Simulation summary

We ran GGA-PBEsol on a tetragonal BaMnAu2(110) slab (P4/mmm, No. 123) (film thickness 7.3 Å) and found that its WF is 2.6 eV.
We ran GGA-PBEsol on a cubic ZrB12(001) slab (Fm-3m, No. 225) (film thickness 3.7 Å) and found that its WF is 6.0 eV.